Calculated properties

Crystal, Symmetry, Method, Remark, Mixing enthalpy with respect to P4/mmm Ti2TaNi and P4/mmm Ti2TaCo [meV atom⁻¹]
Ti4Ta2CoNi, "P4/mmm, tetragonal", mBEEF, doubtful: it includes the strain energy of another functional's geometry, 0.329